First-principles data

compound; symmetry; system; functional; result
rhombohedral Bi2FeO6Ru; R3; -3% uniaxial strain parallel to [0001]; DFT (r2SCAN); total magnetic moment per atom 0.41 μB per atom
tetragonal Al5As2Sb3; I-4m2; -; revPBE; electron effective mass m* 0.10 m0